| compound | symmetry | case | theory | electron affinity [eV] |
|---|---|---|---|---|
| La2GaAlO6 | I4/m | (100) surface, t_film = 8.1 Å | revPBE+D3(BJ) | 2.69 |
| TlAs | F-43m | (110) surface, t_film = 11.2 Å | DFT (PBE) | 4.56 |